Computed values

With r2SCAN+rVV10, we obtain for YAlAs2 (space group Pmn21) a cell volume per atom of 24.1 A^3/atom.
With r2SCAN, we obtain for Hf2ZrNi9(02-21) (space group R-3m) (spin-paired calculation) a vacuum work function of 4.40 eV.
Calculations on CoGeMoSe6 (space group P2_1/c) with r2SCAN+rVV10 yield a magnetic moment per atom of 0.00 μB per atom.
Calculations on RbAgF4 (space group I4/mcm) with r2SCAN yield a magnetic moment per atom of 0.00 μB per atom.
Calculations on Zn3NiFe8O16 (space group C2) with r2SCAN+U yield a formation energy per atom of -1.65 eV per atom.
With r2SCAN, we obtain for SrCr3Si (space group R-3m) a cell volume per atom of 20.1 A^3/atom.
With r2SCAN, we obtain for ScNi5(11-21) (space group P6/mmm) a specific surface energy of 2.12 J/m^2.
With r2SCAN, we obtain for WNiCu2 (space group P-3) (remark: the magnetic order is undecided) a magnetic moment per atom of 0.01 μB per atom.
Calculations on LaBN2 (space group P-1) with an optimally tuned hybrid (PBE-based) yield an optimally tuned αSR of 18.3 % and a position variance ⟨r²⟩ − ⟨r⟩² of the tuning Wannier function of 2.65 Å².
Calculations on B9C3F15 (space group R-3) with HSE06 yield a calculated smallest valence-to-conduction band separation at the same k-point of 6.92 eV.
Calculations on Ba2Al2Se5 (space group Pbca) with r2SCAN+rVV10 yield a cell volume per atom of 28.6 A^3/atom.
Calculations on antifluorite Rb2Se with LAK yield a calculated band gap of 2.09 eV.
Calculations on Ba2CoCu2N2 (space group Cmce) (double counting: fixed, bands: r2scan, kelvin: 600) with r2SCAN+DMFT at 600 K with a fixed double counting yield a magnetic-ion PDOS normalized to the total DOS at the poorer DMFT gap edge (0 when the gap is absent or determined by a wide band) of 0.00 %.
In the lab, BaO (cubic, Fm-3m) shows a formation enthalpy of -548.1 kJ/mol (298 K). With r2SCAN, we obtain for rock-salt BaO (space group Fm-3m) (no spin) a formation energy per atom of -2.76 eV per atom.
Calculations on Tl2MoSe4 (space group C2) with r2SCAN yield a magnetic moment per atom of 0.00 μB per atom.
Calculations on Co3Si5(10-11) (space group R-3m) (spin-paired calculation) with r2SCAN yield a vacuum work function of 5.00 eV.
With r2SCAN+U, we obtain for LaV3O6 (space group C222_1) a theoretical density of 5.58 g/cm^3 and a formation energy ΔEcp relative to the most competing phases of 65 meV atom⁻¹.
With r2SCAN, we obtain for Cs8AuIn8Ga3 (space group R-3c) an electronic contribution to the dielectric constant from r2SCAN of 8.90.
Calculations on Gd2SnO4 (space group Immm) with r2SCAN+rVV10 yield a theoretical density of 8.26 g/cm^3, a formation energy ΔEcp relative to the most competing phases of 187 meV atom⁻¹ and a cohesion energy of 6.31 eV per atom.
Calculations on MgMnB4 (space group Pbam) with r2SCAN yield a theoretical density of 3.90 g/cm^3, a formation energy ΔEcp relative to the most competing phases of -5 meV atom⁻¹, a cohesion energy of 5.25 eV per atom and a N(EF) of 0.11 per eV per atom.
With r2SCAN, we obtain for Ti2SiN4 (space group C2/m) a cell volume per atom of 10.5 A^3/atom.
Calculations on Pt2CrTe2 (space group R3m) with r2SCAN yield a theoretical density of 9.59 g/cm^3, a formation energy ΔEcp relative to the most competing phases of 308 meV atom⁻¹, a cohesion energy of 4.02 eV per atom and a N(EF) of 0.47 per eV per atom.
With r2SCAN, we obtain for Ti4Cu8Zn3Al (space group Pm-3m) a theoretical density of 7.30 g/cm^3, a formation energy ΔEcp relative to the most competing phases of -8 meV atom⁻¹, a cohesion energy of 3.85 eV per atom and a N(EF) of 0.28 per eV per atom.
With r2SCAN, we obtain for YNiHfN3 (space group Imm2) a theoretical density of 8.93 g/cm^3, a cohesion energy of 6.27 eV per atom and a N(EF) of 0.017 per eV per atom.